intermetallic LiPd₂Sn (Fm3̄m, #225) by r2SCAN meta-GGA => spectral width of the hyperbolic region 0.00 eV, C* (CIE L*C*h) 24, L* 79, a* 8, color coordinate b* 22, smallest principal value of ħω_p 7.63 eV
intermetallic MgPdSn (P6₃mc, #186) by r2SCAN meta-GGA => spectral width of the hyperbolic region 0.00 eV, C* (CIE L*C*h) 6, L* 80, a* -2, color coordinate b* 5, smallest principal value of ħω_p 6.40 eV
intermetallic LiNiIn₂ (Fm3̄m, #225) by r2SCAN meta-GGA => spectral width of the hyperbolic region 0.00 eV, C* (CIE L*C*h) 10, L* 83, a* -8, color coordinate b* 6, smallest principal value of ħω_p 6.77 eV
Na2InPb (P4/mmm) by r2SCAN+rVV10 => spectral width of the hyperbolic region 0.45 eV, C* (CIE L*C*h) 4, L* 88, a* -2, color coordinate b* -4, smallest principal value of ħω_p 5.24 eV